DFT results

formula	space group	case	functional	remark	result
GaMg	I41/a, tetragonal	species: N2, one step: N2	DFT (PBEsol)	-	energy released on N2 uptake 3.38 eV per molecule; first-step gravimetric N2 capacity 5.0 %
GaCu4La	Cmmm, orthorhombic	species: N2, start: crystal	DFT (r2SCAN)	the crystal is unstable	energy released on N2 uptake 4.80 eV per molecule
RhNiSr2	P21/m, monoclinic	-	DFT (r2SCAN)	-	energy released on N2 uptake 3.37 eV per molecule; first-step gravimetric N2 capacity 5.2 %
TaSb2	C2/m	-	DFT (r2SCAN)	-	energy released on N2 uptake 4.35 eV per molecule; first-step gravimetric N2 capacity 3.3 %